DFT results

We ran HSE06 on r²SCAN geometries on an H atom (neighbours Zn at 1.79 Å (which has 4 O), Zn at 1.82 Å (4 O); nearest O at 2.42 and 2.57 Å) with the most spin in its sphere at interstitial H (charge 0; as H on metal; nearest metals Zn at 1.8 Å, Zn at 1.8 Å, Zn at 3.4 Å, Zn at 3.4 Å and Ga at 3.5 Å) in amorphous InGaZnO4 of low density (5.53 g/cm³) (remark: a learned potential made the glass; this form is never the stable one in HSE06) and found that its spin-up minus spin-down s-electron count in the atomic PAW sphere is 0.265 electrons.
When the reaction CH3CH2OH* → CH2CH2OH* + H* on Mo(110) is calculated with harmonic transition-state theory on r²SCAN+rVV10//rev-vdW-DF2 (remark: the same calculation in rev-vdW-DF2 missed its lab check on barriers), the log10(kf/s⁻¹) at 200 °C is 7.0, the log10(kf/s⁻¹) at 300 °C is 7.9, the log10(kf/s⁻¹) at 400 °C is 8.5, the log10 of the reverse rate constant in s⁻¹ at 300 °C, per site at unit coverages is 1.9 and the base-10 logarithm of the reactive sticking coefficient at 300 °C is -0.2.
We ran r²SCAN on HSE06 geometries on a pair made of a gallium substitutional on silicon and interstitial hydrogen in alpha-quartz SiO2 (charge +1, spin 1/2, about C1 symmetry, nucleus: Ga with 4 O at 1.74 to 1.92 Å, part of the defect, 1.91 Å from the atom with the most spin) (remark: HSE06, which gave the structure, may spread the hole too far; the isotropic part lacks core polarization; in a test radical the isotropic part was over 25% off the all-electron value) and found that its A_iso(⁶⁹Ga) is -92.6 MHz and its dipolar hyperfine coupling T(⁶⁹Ga) (A∥ = A_iso + 2T) is 2.10 MHz.
When a surface Hf atom (bonded to 6 O, and to S of the adsorbate; 1.1 Å below the adsorbate-free surface's top heavy atom) beside intact adsorbed EtSH on pristine (-111) facet of m-HfO2 (0.76 nm⁻² coverage) is calculated with r²SCAN+rVV10 (remark: at best metastable, as a reacted form is lower), the minimum bond distance r_min(Hf–O) is 2.08 angstrom, the length of the longest hafnium–oxygen bond is 2.28 angstrom and the Hf–S bond length to the adsorbate is 2.78 angstrom.
We ran RPBE//rev-vdW-DF2 on the reaction Ru(CH2CHCHCH2)(PhEt)* → Ru(CH2CHCHCH)(PhEt)* + H* on Ru(0001) (PhEt: ethylbenzene) (remark: this method puts whole depositions too far uphill) and found that its ΔE of reaction with adsorbates at infinite separation is -1.14 eV.
We ran r²SCAN+rVV10 on the etch step (*Si)2(*SiH)SiH + H2O2(g) → (*Si)2SiH(OH) + *SiH(OH) (H2O2 breaking the Si-Si dimer bond) on silicon (100)-(2×1) with a single hydrogen on each dimer atom (surface area of 1.18 nm² per cell) (remark: other bonds change too) and found that its ZPVE correction to ΔE_rxn (product relative to separated reactants) is 0.05 eV.